DFT results

DFT-r2SCAN predicts that Hf$_{2}$IrCuSn$_{2}$ (space group P$\bar{4}$m2, #115) has a bulk modulus K of 136 GPa.